Simulation summary

LiCeF4 (space group I41/a, tetragonal) was studied in r2SCAN+U, where its mean Li Bader volume equals 3.1 Å^3, its mean Ce Bader volume equals 16.8 Å^3 and its mean F Bader volume equals 15.2 Å^3.
Ba5Ta2O9Cl2 (space group P63/mmc, hexagonal) was studied in DFT-r2SCAN, where its mean Ba Bader volume equals 25.2 Å^3, its mean Ta Bader volume equals 9.2 Å^3, its mean O Bader volume equals 15.1 Å^3 and its mean Cl Bader volume equals 38.4 Å^3.
Within DFT-r2SCAN, NaMnPaS4 (space group Imma) is found to have a mean Na Bader volume of 9.8 Å^3, a mean Mn Bader volume of 11.8 Å^3, a mean Pa Bader volume of 19.1 Å^3 and a mean S Bader volume of 31.8 Å^3.
Mg7Sn5 (space group C2/m, monoclinic) was studied in DFT-r2SCAN, where its mean Mg Bader volume equals 8.5 Å^3 and its mean Sn Bader volume equals 50.3 Å^3.
Mn3Pt12Ag (space group P4/mmm, tetragonal) was studied in DFT-r2SCAN, where its mean Mn Bader volume equals 9.5 Å^3, its mean Pt Bader volume equals 16.7 Å^3 and its mean Ag Bader volume equals 13.4 Å^3.
Within DFT-r2SCAN, NaIr2Ga2 (space group P4/mbm, tetragonal) is found to have a mean Na Bader volume of 8.0 Å^3, a mean Ir Bader volume of 22.5 Å^3 and a mean Ga Bader volume of 12.1 Å^3.
La3SbPO (space group P21/m, monoclinic) was studied in r2SCAN+rVV10, where its mean La Bader volume equals 25.4 Å^3, its mean Sb Bader volume equals 49.6 Å^3, its mean P Bader volume equals 34.8 Å^3 and its mean O Bader volume equals 14.1 Å^3.
SrPd2Bi (space group Pna21) was studied in DFT-r2SCAN, where its mean Sr Bader volume equals 19.6 Å^3, its mean Pd Bader volume equals 23.5 Å^3 and its mean Bi Bader volume equals 27.8 Å^3.
Within r2SCAN+rVV10, CsRb2TlCl4 (space group P2/m, monoclinic) is found to have a mean Cs Bader volume of 38.1 Å^3, a mean Rb Bader volume of 28.8 Å^3, a mean Tl Bader volume of 34.7 Å^3 and a mean Cl Bader volume of 38.0 Å^3.
Within DFT-r2SCAN, MoAlB MAB phase (space group Cmcm, orthorhombic) is found to have a mean Mo Bader volume of 16.7 Å^3, a mean Al Bader volume of 8.9 Å^3 and a mean B Bader volume of 9.0 Å^3.
Within DFT-r2SCAN, Zr2IrCu (space group Fm-3m, cubic) is found to have a mean Zr Bader volume of 13.8 Å^3, a mean Ir Bader volume of 26.6 Å^3 and a mean Cu Bader volume of 16.4 Å^3.
K3Sc2UTe6 (space group C2/m, monoclinic) was studied in r2SCAN+rVV10, where its mean K Bader volume equals 22.2 Å^3, its mean Sc Bader volume equals 12.3 Å^3, its mean U Bader volume equals 24.1 Å^3 and its mean Te Bader volume equals 48.2 Å^3.